At the HSE06 at r2SCAN's lattice level, a defect pair of substitutional Si on the Y site and substitutional Hf on the Y site (SiY–HfY) in C-type yttria (defect charge -2, C1 point symmetry) shows a mean distance from Si to 2 O neighbours (for the defect's Si) of 1.785 Å.